With HSE06, we obtain for a substitutional tantalum impurity at the scandium site in tetragonal Sc2Rh5B2Ge [P4/mbm] (1 out of 8) an average DOS within approximately ±0.4 eV of the Fermi level of 0.206 states/eV per atom.
Calculations on a substitutional platinum impurity at the tin site in A15 V3Sn (1 out of 8) with SOGGA yield an average DOS within approximately ±0.4 eV of the Fermi level of 1.283 states/eV per atom.
Calculations on the (10-10) surface of Au3Ag3Al2 [P-62m] (6.3 Å film) with r2SCAN (remark: doubtful: it includes the strain energy of another functional's geometry) yield a surface energy of 1.08 J m-2.
Calculations on a substitutional bromine impurity at the tellurium site (next to 3 Hg and 1 Zn) in monoclinic Hg2Zn2S3Te [Pm] (1 out of 4) with r2SCAN yield a unit cell dimension a of 7.127 Å, a lattice parameter b of 4.063 Å, a c of 13.71 Å, an average distance from the dopant site to its 4 nearest neighbors of 2.834 Å and a relative change in volume per atom of 0.029 %.
Calculations on a monoclinic RbSiH3(100) slab [P21/m] (d_slab = 13.8 Å) with PBEsol yield a surface energy of 0.18 J m-2.
With WC, we obtain for a CsCl-type KF(110) slab (d_slab = 6.7 Å) an E_vac − E_VBM of 5.18 eV. In experiments on KF (Fm-3m), the ionisation energy is 10.44 eV (photoelectric threshold).
Calculations on Cu3Au-type MgPt3 with r2SCAN yield a unit cell dimension a of 3.928 Å, a D_calc of 16.70 g/cm^3, an average nearest-neighbor distance of 2.778 Å and an avg. distance from Mg to its 12 NNs of 2.778 Å. Experiment gives it a = 3.906 Å (Cu3Au type).
With HSEsol, we obtain for a substitutional strontium impurity at the barium site in tetragonal BaCu4O4 [P4/nbm] (1 out of 4) a net μ_spin per cell of 8 μ_B and a maximum atom-resolved spin moment of 0.450 μ_B.
With LDA, we obtain for a substitutional tellurium impurity at the selenium site (site 2 of 4) in wurtz-kesterite Li2ZnSnSe4 (1 out of 16) (remark: doubtful: it includes the strain energy of another functional's geometry) an energy of substitution of 0.68 eV.
Calculations on a 2D sheet of monoclinic BiTeSe4 [P2/m] (thickness of 4 layers) with rVV10 yield an energy of cleavage of 0.48 J m-2.
With PBEsol, we obtain for tetragonal Cs2ZrBr5I [I4mm] a calculated widest gap in the density of states around E_F of 2.202 eV and a calculated energy separation between the highest filled and lowest empty states of 2.202 eV.
With r2SCAN+rVV10, we obtain for a substitutional tungsten impurity at the molybdenum site (8-fold site) in a sheet of MoSTe (1 out of 12) an energy of substitution of 0.50 eV.
With LDA, we obtain for rhombohedral ZnGeN2 [R3m] (remark: doubtful: it includes the strain energy of another functional's geometry) a formation enthalpy of -0.36 eV atom⁻¹.
With r2SCAN+SOC, we obtain for In8N5P3 [Pm] an average DOS within approximately ±0.4 eV of the Fermi level of 0.064 states/eV per atom.
Calculations on S substituting for F in Sr2CN2F2 [P-3m1] (1 in 8) with HLE17 yield a net μ_spin per cell of 1.016 μ_B and a maximum atom-resolved spin moment of 0.394 μ_B.
Calculations on rhombohedral Mg4Ta3TiN8 [R-3m] with HSEsol yield an average DOS within approximately ±0.4 eV of the Fermi level of 0.212 states/eV per atom.
Calculations on a neutral rhodium-site vacancy (site 2 of 5) in tetragonal CrFeRh14 [P4/mmm] (32 atoms per supercell) with r2SCAN+rVV10 yield an average DOS within approximately ±0.4 eV of the Fermi level of 1.158 states/eV per atom, a degree of spin polarisation around E_F of 12.32 % and a maximum atom-resolved spin moment of 3.392 μ_B.
With HSE06, we obtain for a rhombohedral HgAsP(11-20) slab [R3m] (d_slab = 5.2 Å) an E_vac − E_VBM of 4.84 eV.
With HSEsol, we obtain for a tetragonal Ba2GeO4(001) slab [I4/mmm] (d_slab = 6.5 Å) a calculated direct band gap of 3.322 eV.
Calculations on a substitutional germanium impurity at the phosphorus site in tetragonal Cu3PS4 [I-42m] (1 out of 4) with r2SCAN yield an energy of substitution of -0.32 eV.
With evGW@r2SCAN, we obtain for BiSb5SeTe8 [P1] a calculated widest gap in the density of states around E_F of 0.488 eV and a calculated energy separation between the highest filled and lowest empty states of 0.488 eV.
With HISS, we obtain for an orthorhombic Ba2HgAsBi(110) slab [Cmc21] (d_slab = 9.2 Å) a calculated band-gap energy of 1.11 eV.
Calculations on tetragonal V2NiAu [P4/mmm] with LDA yield an average DOS within approximately ±0.4 eV of the Fermi level of 1.066 states/eV per atom.
With PET-OMat-S (machine-learned potential), we obtain for monoclinic Nb4Pd4Si3Ge [Pm] a V/N of 15.5 Å3/atom.
With r2SCAN, we obtain for a substitutional vanadium impurity at the aluminum site (site 1 of 3) in ZrGa2-type TiAl2 (1 out of 24) (remark: doubtful) a net μ_spin per cell of 1.187 μ_B.
Calculations on neutral antisite indium on the antimony sublattice (site 3 of 4) in orthorhombic In2Ga3AsSb4 [Imm2] (30 atoms per supercell) with HSE06 yield a calculated energy separation between the highest filled and lowest empty states of 0.000 eV.
With PBEsol, we obtain for the (10-10) surface of Mn3Ga [P63/mmc] (4.4 Å film) (remark: not the ground state; doubtful) a workfunction of 4.79 eV.
Calculations on a monoclinic Zr2Ta3Si4(010) slab [P21/c] (d_slab = 13.6 Å) with r2SCAN yield a workfunction of 3.61 eV.
Calculations on a substitutional zinc impurity at the copper site in a sheet of CuC4N2H4Cl2 (1 out of 4) with r2SCAN+D3(BJ)-ATM yield a conduction band minimum below the vacuum level of 4.70 eV.
Calculations on P substituting for O (4-fold site) in orthorhombic LaTiO3 [Pnma] (1 in 24) with r2SCAN yield an average DOS within approximately ±0.4 eV of the Fermi level of 0.429 states/eV per atom.
Calculations on monoclinic ordered Zr1.25Ti0.75O [Cm] with r2SCAN yield an average DOS within approximately ±0.4 eV of the Fermi level of 0.374 states/eV per atom and an energy of mixing ΔE_mix (reference states: Ti2O and Zr2O, both in space group P-3m1) of 57.71 meV/atom.
With PET-OMat-S (machine-learned potential), we obtain for Hf substituting for Ti (site 2 of 3) in Ti5Al2N3 [R-3m] (1 in 20) an energy of substitution of 0.33 eV.